1. VHfFeMgO<sub>6</sub> [R3], start: HSE06: spin-polarised G0W0@HSE06 (with r²SCAN+U's spin-orbit coupling added) SOC-corrected G₀W₀ bandgap (HSE06 starting point) 2.79 eV, conduction band edge spin splitting (HSE06+G0W0 with SOC) 1.79 eV, onset of unoccupied d states measured from E<sub>C</sub> (G0W0+SOC, HSE06 starting point) 0.00 eV
2. ordered Rb<sub>0.5</sub>Li<sub>0.5</sub>C [P4/nmm]: diffusion Monte Carlo on cohesion (with LDA's fixed nodes) E<sub>coh</sub> (DMC) 4.38 eV per atom
3. Zn3Fe2Ga4Te12 [I-42m]: r²SCAN+rVV10 net magnetic moment μ 0.0 μB per atom
4. GaPd<sub>2</sub>As [Pmn2<sub>1</sub>]: r²SCAN average volume per atom 16 Å3/atom
5. Fe<sub>8</sub>O<sub>15</sub>H<sub>6</sub> [C2]: r²SCAN+U+rVV10 average volume per atom 9 Å3/atom
6. GaCr<sub>4</sub>C<sub>2</sub>As [P6<sub>3</sub>/mmc], double counting: fixed, bands: pbesol, kelvin: 600: PBEsol+DMFT at 600 K with a fixed double counting, paramagnetic DMFT bandgap E<sub>g</sub> in the PM phase 0.0 eV, mass renormalisation factor within DMFT 1.74, Sommerfeld coefficient γ per formula unit from DMFT 34.1 mJ/(mol K²), DMFT long-time local moment along one axis in the paramagnetic state, maximum over sites 0.86 Bohr magnetons, maximum instantaneous local moment along a single axis (DMFT) 2.17 Bohr magnetons
7. Ga<sub>3</sub>Zn<sub>2</sub>Ge<sub>5</sub> [I4/mmm]: r²SCAN formation enthalpy 0.2 eV per atom
8. Ni<sub>4</sub>SrO<sub>8</sub> [R-3m]: HSE06 HSE06 Young's modulus 142 GPa, HSE06 shear modulus G 56 GPa, bulk modulus K at the HSE06 level 105 GPa, specific modulus 31.3 GPa cm³/g
9. Cs2S2 [Immm]: AFQMC on cohesion (against r²SCAN+rVV10) AFQMC correction to the cohesive energy -0.04 eV per atom
10. Mn₃MoNbP₅ [Pnnm, no. 58]: r²SCAN+rVV10 largest atom-resolved magnetic moment 3.33 Bohr magnetons, saturation magnetic polarisation J<sub>s</sub> 0.00 T, spin polarization ratio at the Fermi energy (absolute value) 0.00 %, energetic preference for ferromagnetism over the lowest-lying alternative ordering -26 meV per magnetic atom
11. MnBeO<sub>3</sub> [R-3]: derived from the RPA on the spins' coupling (on r²SCAN+U's orbitals) RPA energy of the ferromagnetic state relative to the most stable antiparallel order 27 meV per magnetic atom
12. HfLaO [P2<sub>1</sub>/m]: r²SCAN net magnetic moment μ 0.0 μB per atom
13. Ba2WS5 [P21/c]: r²SCAN+rVV10 crystal density 4.43 g/cm^3, E<sub>hull</sub> (compound itself excluded from the hull) 56 meV atom⁻¹, cohesive energy (E<sub>coh</sub>) 5.06 eV per atom
14. VCu<sub>3</sub>O<sub>6</sub> [P-1]: r²SCAN formation enthalpy -1.3 eV per atom
15. LaBiFe2O6 [Pmc21]: r²SCAN crystal density 7.65 g/cm^3, E<sub>hull</sub> (compound itself excluded from the hull) 21 meV atom⁻¹, cohesive energy (E<sub>coh</sub>) 5.38 eV per atom
16. Ga<sub>3</sub>N<sub>2</sub> [I-4m2]: r²SCAN formation enthalpy -0.2 eV per atom
17. Ta<sub>2</sub>MnMgSe<sub>6</sub> [P3]: r²SCAN+rVV10 (remark: the magnetic order is undecided) largest atom-resolved magnetic moment 4.39 Bohr magnetons, saturation magnetic polarisation J<sub>s</sub> 0.13 T, spin polarization ratio at the Fermi energy (absolute value) 22 %, energetic preference for ferromagnetism over the lowest-lying alternative ordering -2 meV per magnetic atom
18. ReSi<sub>18</sub>N<sub>30</sub>H<sub>11</sub> [P1]: r²SCAN formation enthalpy -0.9 eV per atom
19. Gd4O5 [P-3m1]: r²SCAN (remark: the magnetic order is undecided) largest atom-resolved magnetic moment 7.60 Bohr magnetons, saturation magnetic polarisation J<sub>s</sub> 0.31 T, spin polarization ratio at the Fermi energy (absolute value) 39 %, energetic preference for ferromagnetism over the lowest-lying alternative ordering -6 meV per magnetic atom
20. Rb<sub>2</sub>CrCl<sub>5</sub>·H<sub>2</sub>O [Pnma]: r²SCAN+U net magnetic moment μ 0.0 μB per atom
21. Mg2MnWN4 [P63/mmc]: r²SCAN net magnetic moment μ 0.0 μB per atom
22. IrSc<sub>2</sub>O<sub>5</sub> [Cmcm]: r²SCAN formation enthalpy -2.6 eV per atom
23. Fe<sub>5</sub>B<sub>3</sub> [I4/mcm]: r²SCAN formation enthalpy -0.2 eV per atom
24. GeB<sub>2</sub>Se<sub>5</sub> [Cmc2<sub>1</sub>]: r²SCAN+rVV10 net magnetic moment μ 0.0 μB per atom
25. TiZn<sub>3</sub>O<sub>5</sub> [Pc]: r²SCAN crystal density 5.39 g/cm^3, E<sub>hull</sub> (compound itself excluded from the hull) 30 meV atom⁻¹, cohesive energy (E<sub>coh</sub>) 4.77 eV per atom
26. beta-potassium silanide: r²SCANh net magnetic moment μ 0.0 μB per atom
27. CrS<sub>2</sub> (chromium disulfide) [P-3m1]: r²SCAN+rVV10 average volume per atom 17 Å3/atom
28. CaNi3Se4 [P-6m2]: r²SCAN largest atom-resolved magnetic moment 1.30 Bohr magnetons, saturation magnetic polarisation J<sub>s</sub> 0.00 T, spin polarization ratio at the Fermi energy (absolute value) 0.00 %
29. AlBBeO₄ [Cmcm, no. 63]: HSE06 calculated E<sub>g</sub> (direct) 8.12 eV
30. Y<sub>2</sub>SbO<sub>5</sub> [P-1]: r²SCAN+rVV10 crystal density 5.82 g/cm^3, E<sub>hull</sub> (compound itself excluded from the hull) 53 meV atom⁻¹, cohesive energy (E<sub>coh</sub>) 6.31 eV per atom
31. Co<sub>2</sub>Cu<sub>2</sub>Na<sub>4</sub>O<sub>5</sub> [P4<sub>2</sub>/mnm]: r²SCAN+U average volume per atom 13 Å3/atom
32. FeB<sub>3</sub> [P2<sub>1</sub>/m]: r²SCAN crystal density 5.05 g/cm^3, E<sub>hull</sub> (compound itself excluded from the hull) 54 meV atom⁻¹, cohesive energy (E<sub>coh</sub>) 5.89 eV per atom, electronic DOS g(E<sub>F</sub>) 0.03 per eV per atom